When Be2KBO3H2 (R32) (on the lattice of KBe2BO3F2) is calculated with HSE06@PBE, the calculated direct band gap is 6.337 eV.